formula & system & method & remark & core-level Cu 2p3/2 binding energy (from the Fermi level, calibrated to one measured line) [eV] & core-level Cu 2p3/2 binding-energy shift (relative to the substrate's own line) [eV] \\
\hline
adsorbate-free Cu(111) & surface Cu atom (bonded to 9 Cu, and to O of the adsorbate; 0.1 Å above the adsorbate-free surface's top heavy atom; one of 2 alike) beside the adsorbed product of the step Cu(acac)2 → Cu(acac)* + acac*, coverage 1.14 per nm² & RPBE ΔSCF on r2SCAN+rVV10 geometries & its lab check passed, but had no case like this; the product may have lower forms & 932.40 & -0.41 \\